Simulation summary

Au3AsS3 in R3c | r²SCAN | bandgap pressure coefficient αP -52.9 meV/GPa | calculated V(dE_g/dV) 1.85 eV | calculated direct-gap volume deformation potential aV 0.76 eV | incompressibility K 35.0 GPa
Sr3Mg2P4 in C2/m | r²SCAN | bandgap pressure coefficient αP -19.0 meV/GPa | calculated V(dE_g/dV) 1.00 eV | calculated direct-gap volume deformation potential aV 0.95 eV | incompressibility K 52.7 GPa